First-principles data

Formula; Symmetry; Case; Functional; Remark; Result
MgGa5; C2/m; (110) surface, 11.0 Å film; r2SCAN meta-GGA; doubtful: it includes the strain energy of another functional's geometry; surface energy 0.55 J/m²
ZrTi4Mn (110); C2/m, monoclinic; 7.8 Å thick film; DFT-LDA; doubtful: it includes the strain energy of another functional's geometry; surface energy 1.84 J/m²
CaZrIr2; P4/mmm, tetragonal; neutral Ca on the Zr site, supercell size: 32 atoms; r2SCAN meta-GGA; -; density of states within about 0.4 eV of the Fermi level 0.349 states/eV per atom
MgHf3Pd4; P4/mmm, tetragonal; neutral vacant Mg site, supercell size: 32 atoms, reference: pure elements; r2SCAN meta-GGA; -; defect formation energy 1.93 eV
YScIn2N4; Cmmm, orthorhombic; neutral O interstitial, supercell size: 32 atoms, reference: pure elements; DFT (PBEsol); -; defect formation energy 0.09 eV
ZrTa8Nb2; C2/m; (001) surface, 14.3 Å film; PET-MAD-S 1.6 (machine-learned potential); -; surface energy 2.72 J/m²
Sr4Sn2Sb3P; Cm, monoclinic; -; PET-OMat-S (machine-learned potential); -; bulk modulus 30 GPa
Sr2Ti2Bi2OF2 (100); I4/mmm, tetragonal; 6.1 Å thick film; r2SCAN meta-GGA; -; "mean distance to the nearest neighbour 2.349 Å; distance between the film's outermost nuclei 4.507 Å; shortest distance between two atoms 1.932 Å"